Formula, Space group, System, Theory, Remark, top zone-centre optical mode [cm-1]
Ge1 Sc2 Te1, "P6_3/mmc, no. 194", uniaxial strain ε = +1.2% along [11-20], r2SCAN, without LO-TO splitting, 268